We ran hybrid DFT (HSE06) on an In–vacancy defect pair (In<sub>Ga</sub>–V<sub>N</sub>) in GaN (charge 0, spin 1/2, about Cs symmetry, nucleus: Ga with 4 N at 1.93 to 1.95 Å, 3.14 Å from the atom with the most spin) and found that its e²qQ/h for ⁶⁹Ga is 3.06 MHz, its EFG asymmetry parameter η is 0.82, its spin density integrated over the atom's Voronoi cell is 0.012 electrons, its s-orbital spin population in the atom's PAW sphere is 0.004 electrons, its PAW-sphere p spin population of the atom is 0.006 electrons and its atomic d spin population ρ<sub>d</sub> (PAW sphere) is 0.002 electrons.

We ran hybrid DFT (HSE06) on Ca on Ga's site next to Si on Ga's site in beta-Ga2O3 (C2/m) (charge +1, spin 1/2, on the Ga site with 4 O at a mean 1.84 Å and the Ga site with 6 O at a mean 2.00 Å, about C1 symmetry, nucleus: Ga with 4 O at 1.81 to 1.91 Å, 1.91 Å from the atom with the most spin) and found that its e²qQ/h for ⁶⁹Ga is 38.0 MHz, its EFG asymmetry parameter η is 0.17, its spin density integrated over the atom's Voronoi cell is -0.005 electrons, its s-orbital spin population in the atom's PAW sphere is -0.004 electrons, its PAW-sphere p spin population of the atom is -0.009 electrons and its atomic d spin population ρ<sub>d</sub> (PAW sphere) is 0.005 electrons.

We ran hybrid DFT (HSE06) on Ga on Hf's site next to La on Zr's site in HfZrO4 (Pc) (polar orthorhombic phase, Hf and Zr in alternate (001) planes, charge -1, spin 1/2, about C1 symmetry, nucleus: Ga with 5 O at 1.89 to 2.10 Å, part of the defect, 2.69 Å from the atom with the most spin) (remark: this charge is never the stable one) and found that its e²qQ/h for ⁶⁹Ga is 15.3 MHz, its EFG asymmetry parameter η is 0.70, its spin density integrated over the atom's Voronoi cell is -0.005 electrons, its s-orbital spin population in the atom's PAW sphere is -0.002 electrons and its PAW-sphere p spin population of the atom is -0.004 electrons.

We ran PBEsol on HSE06 geometries on a Rh-on-Ga substitution in InGaZnO<sub>4</sub> (P2/m, no. 10) (Ga and Zn ordered in rows, charge 0, spin 1, about Cs symmetry, nucleus: Ga with 5 O at 1.90 to 2.08 Å, 3.07 Å from the atom with the most spin) and found that its e²qQ/h for ⁶⁹Ga is 9.74 MHz and its spin density integrated over the atom's Voronoi cell is -0.002 electrons.

We ran r²SCAN on HSE06 geometries on a Ga–vacancy defect pair (Ga<sub>Zr</sub>–V<sub>O</sub>) in monoclinic ZrO<sub>2</sub> (charge +2, spin 1/2, on the O site with 3 Zr at a mean 2.09 Å, about C1 symmetry, nucleus: Ga with 5 O at 1.92 to 2.03 Å, part of the defect, 1.97 Å from the atom with the most spin) (remark: the sign means little, as η is near 1) and found that its e²qQ/h for ⁶⁹Ga is -15.4 MHz.

We ran PBEsol on HSE06 geometries on a Ga–Zn defect pair (Ga<sub>Al</sub>–Zn<sub>Al</sub>) in AlN (charge +1, spin 1, about Cs symmetry, nucleus: Ga with 4 N at 1.92 to 1.98 Å, part of the defect, 4.93 Å from the atom with the most spin) and found that its e²qQ/h for ⁶⁹Ga is 15.4 MHz and its spin density integrated over the atom's Voronoi cell is 0.004 electrons.

We ran DD-PBE0 on HSE06 geometries on B on Mg's site next to Ga on Mg's site in MgO (Fm-3m) (charge +1, spin 1/2, about Cs symmetry, nucleus: Ga with 6 O at 1.96 to 2.13 Å, part of the defect, 3.47 Å from the atom with the most spin) (remark: this charge is never the stable one) and found that its e²qQ/h for ⁶⁹Ga is -9.72 MHz and its spin density integrated over the atom's Voronoi cell is -0.001 electrons.

When a Ga–O defect pair (Ga<sub>In</sub>–O<sub>i</sub>) in cubic In<sub>2</sub>O<sub>3</sub> (charge +1, spin 1/2, on the In site with 6 O at a mean 2.19 Å, about C1 symmetry, nucleus: Ga with 6 O at 1.90 to 2.21 Å, part of the defect, 2.01 Å from the atom with the most spin) is calculated with hybrid DFT (HSE06), the e²qQ/h for ⁶⁹Ga is 26.1 MHz, the EFG asymmetry parameter η is 0.69, the spin density integrated over the atom's Voronoi cell is -0.005 electrons, the s-orbital spin population in the atom's PAW sphere is -0.002 electrons, the PAW-sphere p spin population of the atom is -0.004 electrons and the atomic d spin population ρ<sub>d</sub> (PAW sphere) is -0.001 electrons.